Calculated properties

At the HSE06 hybrid DFT level, the (110) surface of NiFeTi4 (space group #123) (8.4 Å slab) shows a theoretical E_gap of 0.00 eV.
According to r2SCAN+D3(BJ), a two-dimensional structure of ordered Hf0.8Zr0.2Se2 (space group #12) (2 ML) has a theoretical E_gap of 0.86 eV.
At the vdW-DF-cx level, KB2BiO6 (space group #2) shows a theoretical E_gap of 1.81 eV.
According to HSE06 hybrid DFT, Ag2Ga4As2Se3S (space group C2) has a theoretical E_gap of 0.90 eV.
According to HSE06 hybrid DFT, a thin film exposing the (10-10) face of In6MgCa2 (~11 Å thick, indexed on the ordered crystal's axes, outermost In replaced by Tl) has a theoretical E_gap of 0.00 eV.
According to HSE06 hybrid DFT, the (100) surface of Mn2PAs (space group Pmn21) (9.7 Å film) has a theoretical E_gap of 0.00 eV.
According to HSE06 hybrid DFT, Pb8ScZr7 (space group #8) has a theoretical E_gap of 0.00 eV.
At the HSE06 hybrid DFT level, AlAuTi (space group #194) shows a theoretical E_gap of 0.00 eV.
At the HSE06 hybrid DFT level, the (11-20) surface of AlB2-type GdB2 (8.2 Å slab) shows a theoretical E_gap of 0.00 eV.
According to r2SCAN meta-GGA, Sc2SbTe (space group #166) has a theoretical E_gap of 0.00 eV.
At the HSE12s level, Ag4SiO4 (space group #86) shows a theoretical E_gap of 2.14 eV.
According to HSE06+D3(BJ), a two-dimensional structure of NiSe (space group #166) (4 ML) has a theoretical E_gap of 0.00 eV.
At the HSE06 hybrid DFT level, Ir6Zr2B (space group #225) shows a theoretical E_gap of 0.00 eV.
At the HSE12s level, Pd2TeSe6 (space group P-31m) shows a theoretical E_gap of 0.00 eV.
At the HSE06 hybrid DFT level, the (010) surface of ScRh6Ga5 (space group Cmmm) (6.4 Å film) shows a theoretical E_gap of 0.00 eV.
According to HSE06 hybrid DFT, ordered Ga0.6Al0.4As0.5P0.3Sb0.2 (space group #5) has a theoretical E_gap of 1.46 eV.
According to HSE06 hybrid DFT, the (0001) surface of hexagonal LaH3O3 (9.5 Å slab) has a theoretical E_gap of 5.44 eV.
According to DFT (PBEsol), the (10-10) surface of GaRuU (space group #189) (17.4 Å slab) has a theoretical E_gap of 0.00 eV. Experiment gives bulk GaRuU (ZrNiAl type, P-62m) a band gap of 0 eV (a metal, no gap).
At the OFR2 level, MgAuCu2 (space group I4/mmm) shows a theoretical E_gap of 0.00 eV.
At the r2SCAN+D3(BJ)-ATM level, the (10-11) surface of Be2MgN2 (space group #164) (6.8 Å slab) shows a theoretical E_gap of 3.19 eV.
According to PBEsol+DMFT, GaNb2 (space group #139) has a theoretical E_gap of 0.00 eV.
According to HSE06 hybrid DFT, Sr4O2TeSe (space group Amm2) has a theoretical E_gap of 2.36 eV.
At the HSE06 hybrid DFT level, the (100) surface of WRu4Al3 (space group I4/mmm) (10.6 Å film) shows a theoretical E_gap of 0.00 eV.
According to HSE06 hybrid DFT, a thin film exposing the (110) face of Zr2ScMg (ca. 9 Å thick) has a theoretical E_gap of 0.00 eV.